Simulation summary

According to r2SCAN, Zr5Mn4Al (space group Pmmm, #47) has a plasma frequency ω_p of 2.09 eV, an rms Fermi velocity ⟨v_F²⟩^(1/2) of 2.16 ×10⁵ m/s, a product of resistivity and mean free path of 27.3 ×10⁻¹⁶ Ω m², an ω_p,min of 1.70 eV, a largest principal plasma frequency of 2.56 eV and a ρ × λ (best axis) of 19.3 ×10⁻¹⁶ Ω m². At the r2SCAN level, Ca4Cu2Al3 (space group C2/m, #12) shows a plasma frequency ω_p of 3.38 eV, an rms Fermi velocity ⟨v_F²⟩^(1/2) of 4.83 ×10⁵ m/s, a product of resistivity and mean free path of 23.0 ×10⁻¹⁶ Ω m², an ω_p,min of 2.81 eV, a largest principal plasma frequency of 4.06 eV and a ρ × λ (best axis) of 18.8 ×10⁻¹⁶ Ω m². According to r2SCAN, Y3Co4Ga2 (space group C2/m, #12) has a plasma frequency ω_p of 2.97 eV, an rms Fermi velocity ⟨v_F²⟩^(1/2) of 3.34 ×10⁵ m/s, a product of resistivity and mean free path of 22.1 ×10⁻¹⁶ Ω m², an ω_p,min of 2.12 eV, a largest principal plasma frequency of 3.86 eV and a ρ × λ (best axis) of 13.5 ×10⁻¹⁶ Ω m². At the r²SCAN+rVV10 level, AlSnS2 (space group P3m1) shows a plasma frequency ω_p of 3.89 eV, an rms Fermi velocity ⟨v_F²⟩^(1/2) of 9.61 ×10⁵ m/s, a product of resistivity and mean free path of 32.2 ×10⁻¹⁶ Ω m², an ω_p,min of 1.65 eV, a largest principal plasma frequency of 4.62 eV and a ρ × λ (best axis) of 23.0 ×10⁻¹⁶ Ω m².